Simulation summary

dimerized Si(100) (2×1) with a monolayer of H, one on each dimer atom, C atom (in C5H12CuNO; bonded to 3 H and N; one of 2 alike) of the adsorbed product of the step Si-H* + Cu(dmap)2 → Si-Cu(dmap)* + Hdmap (dmap = 1-dimethylamino-2-propoxo), surface coverage 0.85 nm⁻² | HSE06 ΔSCF on r2SCAN+rVV10 geometries (remark: not checked against measurements; the product may have lower forms) | carbon 1s core-electron binding energy shift (ΔCEBE) from C bonded to 4 H in gaseous CH4: -0.22 eV
rutile GeO2 (P42/mnm), Hg_Ge center, total magnetic moment 1 μB for q = +1 and 2 μB for q = 0 | DFT-HSE06 | mass-weighted structural difference ΔQ = (Σ m_i ΔR_i²)^½ between charge states +1 and 0: 1.16 amu^½ Å | max. atomic displacement, +1/0: 0.09 angstrom
lone calcium adatom on suspended monolayer 1H-TaS2 with one oxygen dopant replacing an S atom of the upper face, where the adatom comes to rest after approaching the upper face | rev-vdW-DF2 (remark: the same calculation in r2SCAN+rVV10 missed its lab check) | out-of-plane position relative to the sheet centre plane: 2.88 angstrom
aqueous half-reaction [TeOF4(OH)]⁻ + 2 H⁺ + 2 e⁻ ⇌ [TeF4(OH)]⁻ + H2O | LC-ωPBE-D3(BJ)/SMD//B3LYP-D4 with no outer waters (remark: the same calculation in ωB97M-V/SMD missed its lab check; the method's mean absolute error on like measurements is 0.44 V) | E°_red (vs. SHE): 1.24 V
SiO2/GaN(1-100), O atom (bonded to 1 Si at 1.65 Å and 2 Ga at 1.91 to 2.19 Å; 4.8 Å from the defect's centre; 0.8 Å into the amorphous SiO2 from the interface) at an N vacancy (charge +3; 3.4 Å into the GaN from the interface) in a stack | PBEsol ΔSCF on HSE06 geometries (remark: atoms' shifts narrowly missed their lab check; one small model of the interface) | O 1s ΔBE, final-state part (with defect minus without, same atom): -0.41 eV
the gas-phase dissociative ionization e⁻ + NiH(dmamp) → Ni(dmamp)⁺ + H + 2 e⁻, dmamp: 1-dimethylamino-2-methyl-2-propoxo | r2SCAN-D4//ωB97X-D3(BJ) (remark: not checked against measurements) | thermochemical threshold at 0 K: 9.09 eV
S-for-anion substituted Pca21 ZrO2, 1.56% of the anion sites, polar–spacer layer exchange pathway, uniform ferroelectric switching in a Zr32O63S supercell at zero stress | HSE06 on r2SCAN+rVV10 geometries (remark: the band's highest image may be no saddle) | computed bandgap (at the transition state): 4.86 eV
α-cristobalite SiO2(101) with a single-silanol surface concentration of 4.9 × 10¹⁴ cm⁻², reaction O-SiF3* + H2O → O-SiF2(OH)* + HF (co-reactant's ligand exchange; following O-H* + SiF4 → O-SiF3* + HF; the grafted Si is bonded to one O of the surface), calculated in a cell of 1.63 square nanometers | transition-state theory on r2SCAN+rVV10 (remark: this method missed its lab check on barriers; a higher saddle may lie on the way; the products lie above the transition state) | log10 k for the surface reaction of the adsorbed reactant (k in s⁻¹, 300 °C): 5.7 | log10 k for the surface reaction of the adsorbed reactant (k in s⁻¹, 400 °C): 6.5
substitutional bismuth on an tantalum site in a-TaB2, unweighted average over sites | DFT-r2SCAN (remark: not checked against measurements; a learned potential made the glass) | substitutional defect formation energy (bulk Bi and bulk Ta reservoirs): 6.05 eV
tetragonal ordered Ga0.5Al0.5Sb (P-4m2), Cl_Sb center, ordered alloy, under the most favorable growth conditions for the defect, Δμ_Cl = -2.45 eV and Δμ_Sb = -0.41 eV relative to the elemental phases | r2SCAN+rVV10 with HSE06 band edges (remark: the defect may not keep this charge in a larger cell; not checked against measurements) | ΔE_f(q = -3) with the Fermi energy at the VBM: 6.68 eV
Al2O3/GaN(0001), Ga atom (bonded to 4 N at 1.92 to 2.02 Å; 2.4 Å from the defect's centre; 3.5 Å into the GaN from the interface at the Ga face (0001) of GaN) at interstitial H (charge +1; 1.3 Å into the GaN from the interface at the Ga face (0001) of GaN) in a stack | DFT-HSE06 (remark: one small model of the interface; the glass has partly ordered) | ground-state IAO charge of Ga: 0.87 e
InGaZnO4 (R3m) with Ge on 25% of the Zn sites (3.1×10²¹ cm⁻³), crystal with Ga and Zn in separate layers, periodic array of neutral dopants, at the undoped r2SCAN lattice, site symmetry m, no spin-orbit coupling | HSE06 on r2SCAN geometries (remark: not checked against measurements) | computed E_C − E_V of the undoped host: 2.996 eV